Calculated properties

CsPbIrH6 [P3m1] | rSCAN | theoretical band gap 2.32 eV
CaSnAs2 [I-42d] | PET-OMat-S (machine-learned potential) | atomic volume 30.9 Å³ per atom
Ni3AgAu2In6 [R-3], (0001) biaxial strain, ε = +3% | HSE | mean density of states in a window of roughly ±0.4 eV centred on EF 0.373 states/eV per atom | energy relative to the unstrained structure 16.20 meV atom⁻¹ | mean in-plane normal stress in the tension-positive convention 4.112 GPa
TaNb3C4 [Pm-3m] | HSE | mean density of states in a window of roughly ±0.2 eV centred on EF 0.275 states/eV per atom
Co2AlSi2 [P-3m1] | GGA-PBEsol (remark: without LO-TO splitting) | highest-frequency Γ mode without LO–TO splitting 441 cm^-1
TiSnS4 [P3m1], -3% biaxial strain in the (0001) plane | r2SCAN+rVV10 | energy relative to the unstrained structure 22.46 meV atom⁻¹ | mean in-plane normal stress in the tension-positive convention -5.885 GPa
HfNb5 [Cmmm] | PET-OMat-S (machine-learned potential) (remark: without LO-TO splitting) | highest-frequency Γ mode without LO–TO splitting 182 cm^-1
Hf2Pd [I4/mcm] | PBEsol+DMFT | theoretical band gap 0.00 eV
Ba2ZrPdO6 [Fm-3m] | PBEsol+DMFT | max. long-lived d moment (PM state) 0.020 Bohr magnetons | largest instantaneous d-shell magnetic moment 1.102 Bohr magnetons
ZrIr2Ni [P4/mmm] | LDA (remark: without LO-TO splitting) | highest-frequency Γ mode without LO–TO splitting 238 cm^-1
Ti2ZnPb [P4/mmm], constrained to the Ti2ZnGa lattice | LDA | lowest optical phonon frequency at Γ (imaginary shown as negative) 163.6 cm^-1
Mg3Cu2Ag3 [P-62m], constrained to the Mg3Pd2Ag3 lattice | HSE | theoretical band gap 0.00 eV
Hf2VRu [P4/mmm] | HSE (remark: not the ground state) | net spin moment 0.74 μB/atom
RhPdZnAl [P4mm] | PET-MAD-S 1.6 (machine-learned potential) | Voigt–Reuss–Hill shear modulus 72.09 GPa | Young's modulus (Voigt–Reuss–Hill average) 187.2 GPa | elastic tensor component C11 223.2 GPa | elastic tensor component C12 128.5 GPa | elastic tensor component C13 122.3 GPa | elastic tensor component C33 200.9 GPa
Cd3Hg2Se5 [R3m] | r²SCAN | theoretical band gap 0.19 eV
BiCuSeO [P4/nmm], (001) biaxial strain, ε = +1.5% | r2SCAN0 (remark: doubtful) | theoretical band gap 1.95 eV; vs observed: unstrained BiCuSeO (ZrSiCuAs type, P4/nmm): band gap = 0.8 eV (approximate)
Au2InAg2Sb [P-4m2] | r²SCAN | ρ0λ along c 19.32 10⁻¹⁶ Ω m²
Cd3Zn4Se7 [R3m], -2% biaxial strain in the (0001) plane | MACE-MPA-0+D3(BJ) (machine-learned potential) | atomic volume 24.6 Å³ per atom
Ni2CoIn3 [Cmmm] | GGA-PBEsol | atomic volume 16.7 Å³ per atom
LuScTa2O8 [P2] | PET-OMAD-S (machine-learned potential) | atomic volume 12.0 Å³ per atom
Rb2CdF2I2 [I4/mmm], -0.5% biaxial strain in the (001) plane | r²SCAN (remark: without LO-TO splitting) | highest-frequency Γ mode without LO–TO splitting 207 cm^-1
fluorite CdF2 [Fm-3m] | DD-r2SCANH | theoretical band gap 7.40 eV; vs observed: band gap = 8.0 eV (approximate value)
MgZn2Cl6 [C2/m] | r2SCAN+D3(BJ) | D_calc 3.174 g cm⁻³ | average nearest-neighbor distance 2.459 angstrom | unit-cell edge length a 15.54 angstrom | b 3.565 angstrom | c-axis lattice parameter 7.139 angstrom | lattice parameter β (conventional cell) 103.4 °
ZrRhPdAl [F-43m] | PET-MAD-S 1.6 (machine-learned potential) | lowest optical phonon frequency at Γ (imaginary shown as negative) 94.61 cm^-1